DFT results

## N2H4(ads) → NH2NH(ads) + H(ads) on Ru(0001) at a NH precoverage of 5.9 nm⁻², surface cell area 1.02 nm²
r2SCAN+rVV10//rev-vdW-DF2 results
remark: the same calculation in rev-vdW-DF2 missed its lab check on clean surfaces' barriers; any barrier to entering the layer is left out
TS energy vs. gas-phase reactant: -0.64 eV

## V_N near the Si3N4/GaN interface on the polar faces of GaN, 3.3 Å into the GaN from interface 2 (N-face (000-1) GaN against Si3N4), site bonded to 4 Ga
HSE06 results
remark: one site in one model
net spin moment of the cell at charge -1: 0.00 μ_B
shortest Ga-Ga distance across the vacancy in charge state -1: 2.76 angstrom

## amorphous In-Ga-Zn oxide (In:Ga:Zn = 1:3:2), O atom (bonded to 2 In and 1 Zn at 1.89 to 2.18 Å), defect-free, quenched sample 1
r²SCAN results
remark: such values missed their lab check; a learned potential made the glass
¹⁷O quadrupole coupling constant (C_Q): -2.12 MHz
quadrupolar asymmetry: 0.80

## GaN in F-43m, B on Ga's site at the intrinsic stacking fault on (111), charge 0
r²SCAN results
Q_Bader(B), site nearest the fault plane: 2.19 e
nearest-neighbour distance of B at the site closest to the fault plane: 1.667 angstrom
Q_Bader(B), far from the fault: 2.19 e
distance between B and its closest neighboring atom, far from the fault: 1.662 angstrom
V_rel (far from the fault): -13.3 Å³

## amorphous InZnO_x (In/Zn = 1/3), O atom (neighbours Zn at 1.97 Å (which has 4 O), Zn at 1.99 Å (4 O), Zn at 2.00 Å (4 O), Zn at 2.06 Å (4 O); 2.39 Å from the defect) at interstitial H (charge 0; as H on metal; nearest metals Zn at 1.7 Å, Zn at 2.0 Å, Zn at 2.0 Å, Zn at 2.7 Å and Zn at 3.1 Å)
r²SCAN results
remark: a learned potential made the glass; the structure isn't a minimum in HSE06; this form is never the stable one in HSE06
oxygen-17 isotropic hyperfine coupling (HFC): -39.8 MHz
principal value of A(¹⁷O) with the smallest magnitude: -25.4 MHz
oxygen-17 principal hyperfine parameter A of intermediate magnitude: -25.6 MHz
principal ¹⁷O hyperfine coupling constant of largest magnitude: -68.4 MHz

## dissociative ionization of gaseous Ga(AsH3) to Ga + AsH3⁺ + 2 e⁻ by electron impact
ωB97M-V//ωB97X-D3(BJ) results
remark: not checked against measurements
0 K thermochemical limit for the reaction: 9.80 eV

## Si monomer on bare AlN(10-10)
transition-state theory on r2SCAN+rVV10 results
remark: this method missed its lab check on barriers
Γ_hop per path in the easiest direction at 25 °C: 1.5e+11 s⁻¹

## ThSi2-type barium digermanide, DFT-r2SCAN optimised crystal structure
LAK + Boltzmann transport with a constant mean free path results
remark: the same calculation in r2SCAN missed its lab check
weak-field ordinary Hall coefficient at 295 K with the magnetic field along the a axis: 2.55 ×10⁻¹⁰ m³/C
ordinary part of the weak-field Hall coefficient at 295 K for H//c (RH < 0 if electron-like): 6.23 ×10⁻¹⁰ m³/C
direction-averaged ordinary low-field Hall coefficient RH at 295 K (negative for electrons): 3.78 ×10⁻¹⁰ m³/C

## polar o-HfO2 with 12.5% of the cations replaced by Tb and 3.12% of the O sites left vacant as compensation, σ = 0, Hf28Tb4O62 SQS (one configuration), monodomain, direction 1 = longest axis, direction 3 = +P defined from the fluorite structure
r²SCAN results
remark: not checked against measurements
d33: -0.9 pm/V
d31: -0.3 pm/V
d32: -2.4 pm/V
d15: 1.4 pm/V
d24: 8.0 pm/V
film piezoelectric modulus d33,f under substrate clamping, along c: -1.79 pm/V

## bare (111)-oriented iridium surface, C atom (bonded to 3 H and Si; one of 3 alike) of intact adsorbed SiMe3(OMe), surface concentration Γ = 0.98 nm⁻²
r2SCAN on r2SCAN+rVV10 geometries results
C Bader charge (ground state): -0.78 e
QTAIM charge of C in the presence of the core hole, including the hole's charge: -1.44 e
adsorbate Bader electron gain in the core-hole state (overstates charge transfer): 0.29
max–min spread in initial-state C 1s chemical shifts among like atoms: 0.25 eV

## an isolated pair of neutral Sr and Os atoms, lowest electronic state found, relative to the separate atoms
scalar-relativistic PBE0 results
remark: not checked against measurements
E_int at R = 0.35 Å: 9769.3 eV
E_int at R = 0.4 Å: 6718.3 eV
E_int at R = 0.45 Å: 4726.5 eV
E_int at R = 0.5 Å: 3348.8 eV
E_int at R = 0.6 Å: 1768.6 eV
E_int at R = 0.7 Å: 1013.0 eV

## pentatitanium trisilicide in P63/mcm, Cu diffusing by the vacancy mechanism, replacing titanium, with a titanium-site vacancy as its partner
optB86b-vdW on r2SCAN geometries results
remark: not checked against measurements; activation energies built on it missed their lab check
diffusion barrier along [001]: 2.35 eV
upper bound on the 3D migration barrier: 2.59 eV
highest saddle-point energy for solute jumps, relative to the most stable solute–vacancy pair: 1.28 eV

## reaction AlCpCl* → Al(Cp)* + Cl* on Al-terminated RuAl(100)
harmonic transition-state theory on optB88-vdW//rev-vdW-DF2 results
remark: the same calculation in rev-vdW-DF2 missed its lab check on barriers; a lower minimum than the products' lies just after the saddle
log10 of the site-normalized backward rate constant in s⁻¹ at unit coverages, 300 °C: 11.3

## cleavage of the Si–N bond of the silicon nitride cluster model Si(NH2)2F-NH2 by HF in aqueous solution, microsolvated by 3 extra waters, 1 mol/L etchant, associative route
DLPNO-CCSD(T)/CBS//B3LYP-D4 plus ωB97M-V/SMD solvation results
remark: this method missed its lab check; the change with temperature is unreliable; ωB97M-V's Si-N barriers are far below those from measured etch rates
log10(k_Eyring/s⁻¹) per bond at 80 °C with 1 mol/L etchant: 7.8

## surface reaction Al(CH3CH(CH2)CH3)3Cl(ads) → Al(CH3CH(CH2)CH3)3(ads) + Cl(ads) on Al3Sc(111) with mixed Al/Sc termination
rev-vdW-DF2 results
remark: this method missed its lab check; only an estimate, as no saddle converged
intrinsic activation energy of the surface step, from the adsorbed reactant: 0.18 eV

## the gas-phase dissociation MnH → Mn + H
PBE0-D3(BJ)//ωB97X-D3(BJ) results
remark: not checked against measurements; a ground state's spin is unsure
energy required to break the bond at T = 0 K: 1.75 eV

## CF(ads) → C(ads) + F(ads) on Rh(111)
harmonic transition-state theory on RPBE//rev-vdW-DF2 results
log10(kf/s⁻¹) at 200 °C: -3.2
log10(kf/s⁻¹) at 300 °C: -0.3
log10(kf/s⁻¹) at 400 °C: 1.7
log10 of the site-normalized backward rate constant in s⁻¹ at unit coverages, 300 °C: 4.4

## gas-phase dissociative electron attachment e⁻ + BMe(OH)2 → B(OH)2 + CH3⁻
B2GP-PLYP-D3(BJ)//ωB97X-D3(BJ) results
remark: not checked against measurements
0 K thermochemical limit for the reaction: 4.45 eV

## aqueous conversion of [Hf(C2H4NO2)(OH)3(H2O)2] (distorted pentagonal bipyramidal, singlet, ligand bound by 1 O on N and 1 carbonyl O, protonated at amide N) to [Hf(C2H4NO2)(OH)3] (trigonal bipyramidal, singlet, ligand bound by 1 O on N and 1 carbonyl O, protonated at amide N), balanced by liquid water; ligand, in any protonation state: acetohydroxamate
r2SCAN-D4/SMD//B3LYP-D4 with no outer waters results
remark: not checked against measurements
standard Gibbs free energy change at 25 °C: -0.3 kJ mol⁻¹

## oxygen vacancy near the a-Al2O3/a-SiO2 interface, 1.2 Å into the amorphous Al2O3 from interface 1, total charge +2, reaction: H in the O vacancy + H on a nearby anion → the vacancy + H2
HSE06 results
remark: one path at one site in one model; more than one step, with one saddle converged; not checked against measurements
Ea,rev: 0.50 eV

## an isolated pair of neutral Sc and Nb atoms, lowest electronic state found, relative to the separate atoms
scalar-relativistic LDA results
remark: not checked against measurements
E_int at R = 2 Å: -3.650 eV

## Sr3Ag2 in R-3, DFT-r2SCAN optimised crystal structure
LAK + Boltzmann transport with a constant relaxation time results
remark: the same calculation in r2SCAN missed its lab check on Hall coefficients for a constant mean free path
weak-field ordinary Hall coefficient at 295 K with the magnetic field along the a axis: -5.47 ×10⁻¹⁰ m³/C
ordinary part of the weak-field Hall coefficient at 295 K for H//c (RH < 0 if electron-like): -6.75 ×10⁻¹⁰ m³/C
direction-averaged ordinary low-field Hall coefficient RH at 295 K (negative for electrons): -5.90 ×10⁻¹⁰ m³/C

## HexSH adsorbed on bare Co(0001), molecularly adsorbed at 0.68 per nm²
vdW-DF2 results
remark: at best metastable, as a reacted form is lower in r2SCAN+rVV10
minimum S-Co distance between adsorbate S and surface Co: 2.34 angstrom

## O-vacancy defect in an a-In-Ga-O film composition of In:Ga = 1:2 (atomic), 180-atom cell, configuration 5, Fermi energy at the conduction band edge, ½O2 reference
r²SCAN results
remark: a learned potential made the glass; not checked against measurements
lowest defect formation energy over all sites, charge state +2: 2.23 eV
lowest defect formation energy over all sites, charge state 0: 2.97 eV

## low-density amorphous structure of InGaZnO4 at 4.75 grams per cubic centimetre, O atom (bonded to 2 Ga and 1 Zn at 1.83 to 1.99 Å) (the higher in coupling of 2 such), pristine, quenched model 1
HSE06 on r2SCAN geometries results
remark: such values missed their lab check; a learned potential made the glass
¹⁷O quadrupole coupling constant (C_Q): 5.01 MHz

## gaseous SeOF3⁺, singlet, cation of: trifluorooxoselenium
ωB97X-D3(BJ) results
zero-point vibrational energy (ZPVE): 0.323 eV
harmonic wavenumber of the lowest-frequency vibration: 262 cm⁻¹
maximum harmonic vibrational wavenumber: 1148 cm⁻¹

## ditungsten nitride in I41/amd, hydrogen atoms randomly occupying nitrogen lattice sites, defect-to-lattice-site ratio 6.2:100, corresponding to 19% of the nitrogen positions
PBEsol results
mass density: 17.9 g/cc
relative volume difference from the pristine crystal with the same number of sites (uncertain by 0.5 percentage points or more): -1.3 %

## gaseous Ti(NMe2)⁻, triplet, anion of: (dimethylamido)titanium
ωB97X-D3(BJ) results
Ti-N internuclear distance: 1.993 angstrom

## gas-phase reaction TeMe(nPr) → TeMe + nPr
a collision-limit estimate on r2SCAN-D4//PBE0-D3(BJ) results
remark: not checked against measurements; spin-orbit coupling is treated only roughly
log10 of the upper-bound first-order rate constant (s⁻¹) in the high-pressure limit at 200 °C: -2.3
log10 of the upper-bound first-order rate constant (s⁻¹) in the high-pressure limit at 300 °C: 1.4
log10 of the upper-bound first-order rate constant (s⁻¹) in the high-pressure limit at 400 °C: 4.0

## aqueous [Cu(C3H3NS)(H2O)3]⁺, distorted tetrahedral, singlet, ligand bound by 1 ring N; ligand, in any protonation state: thiazole
B3LYP-D4/C-PCM with no outer waters results
internuclear distance between the most positively charged H and the O bonded to it: 0.970 angstrom
zero-point energy (ZPE): 334.9 kJ mol⁻¹
Cu coordination number: 4

## one Na atom on free-standing monolayer 1H-WS2 with two neighbouring S vacancies in the upper face
r2SCAN+rVV10 results
remark: not checked against measurements
activation energy for passing through the sheet from above, starting from the landing site: 7.56 eV
activation energy for passing through the sheet from below, starting from the landing site: 7.28 eV

## adsorbed Mo(CH3) on Mo(110)
optB88-vdW//rev-vdW-DF2 results
remark: the same calculation in rev-vdW-DF2 missed its lab check
formation energy relative to Mo(s), CH4(g) and H2(g): 1.29 eV